[r²SCAN] Sr3Si2 (P43212), (103) surface (remark: perhaps lowered by a distortion): surface energy = 0.70 J/m²
[r²SCAN] ScRh3B (Pm-3m), (210)-oriented surface: surface energy = 2.40 J/m²
[r²SCAN] Ca3Mg9Al8Si12O48 (C2), (10-1)-oriented surface: surface energy = 1.69 J/m²
[r²SCAN] TmRuZn (Imma), (110)-oriented surface: surface energy = 1.60 J/m²
[r²SCAN] TiW7 (P4/mmm), (111)-oriented surface: surface energy = 3.81 J/m²
[r2SCAN+rVV10] Cd4Te3Se (Pmm2), (001)-oriented surface: surface energy = 0.47 J/m²
[r2SCAN+rVV10] CaIn2Se4 (Cccm), (011)-oriented surface: surface energy = 0.30 J/m²
[r²SCAN] Ca2Al3Si (R-3m), (0001)-oriented surface: surface energy = 0.89 J/m²
[r2SCAN+rVV10] BaHfSe3 (P-1), (010)-oriented surface: surface energy = 0.36 J/m²
[LDA] Y8C3O2 (C2/m), (100) surface: surface energy = 1.17 J/m²
[GGA-PBEsol] TaZn3 (Pm-3m), (100) surface: surface energy = 2.20 J/m²
[r²SCAN] 4Hb-TaS2, (0001)-oriented surface: surface energy = 0.06 J/m²